Relaxed structures from a DFT study of the gas-phase protolysis Mo((CH3)3CN)2Cl2 + CH3OH → Mo((CH3)3CN)2(CH3O)Cl + HCl

They can include metastable forms and fragments. Learned potentials proposed many of the starting structures.

A free molecule (9 C, 1 Cl, 21 H, 1 Mo, 2 N and 1 O atoms, singlet), relaxed in ωB97X-D3(BJ):
35
pbc="F F F"
Mo -1.302 -1.119 -0.289
C 2.258 -0.198 0.279
H 1.695 0.745 0.274
H 2.416 -0.512 -0.765
H 3.241 -0.017 0.742
C 1.491 -1.277 1.052
C 1.209 -0.828 2.492
H 2.153 -0.665 3.036
H 0.632 0.108 2.497
H 0.624 -1.594 3.023
C 2.271 -2.599 1.045
H 1.703 -3.382 1.569
H 3.245 -2.475 1.545
H 2.451 -2.935 0.012
N 0.218 -1.513 0.401
C -0.828 2.431 1.027
H -0.784 3.528 1.109
H 0.184 2.032 1.189
H -1.484 2.045 1.822
C -1.361 2.018 -0.351
C -2.764 2.602 -0.575
H -3.454 2.248 0.206
H -3.158 2.287 -1.553
H -2.731 3.702 -0.544
C -0.409 2.465 -1.468
H -0.792 2.145 -2.448
H 0.59 2.025 -1.327
H -0.31 3.563 -1.469
N -1.483 0.577 -0.411
C -0.481 -2.74 -2.676
H 0.195 -3.247 -1.967
H -1.071 -3.502 -3.212
H 0.123 -2.182 -3.412
O -1.364 -1.859 -2.013
Cl -2.926 -1.877 1.161

The reactants' complex (9 C, 2 Cl, 22 H, 1 Mo, 2 N and 1 O atoms, singlet), relaxed in ωB97X-D3(BJ):
37
pbc="F F F"
Mo -0.59 -1.172 -0.481
C -2.166 2.604 -0.951
H -2.033 3.687 -0.796
H -3.046 2.275 -0.378
H -2.36 2.427 -2.02
C -0.915 1.839 -0.499
C -0.665 2.056 0.997
H -1.528 1.707 1.585
H 0.219 1.491 1.322
H -0.5 3.124 1.207
C 0.304 2.253 -1.332
H 0.126 2.056 -2.4
H 0.511 3.327 -1.201
H 1.19 1.681 -1.023
N -1.161 0.425 -0.74
C 1.692 -0.964 2.663
H 2.598 -1.034 3.284
H 1.003 -1.774 2.944
H 1.196 -0.004 2.873
C 2.067 -1.071 1.179
C 2.949 0.104 0.738
H 2.463 1.065 0.958
H 3.148 0.049 -0.343
H 3.912 0.073 1.272
C 2.763 -2.408 0.887
H 3.72 -2.469 1.429
H 2.959 -2.509 -0.191
H 2.124 -3.247 1.202
N 0.834 -1.048 0.429
Cl 0.495 -1.812 -2.493
Cl -1.934 -2.074 1.214
C -3.57 -1.666 -1.748
H -3.914 -1.71 -0.708
H -3.582 -0.62 -2.094
H -4.216 -2.293 -2.38
O -2.232 -2.182 -1.756
H -1.861 -2.185 -2.651
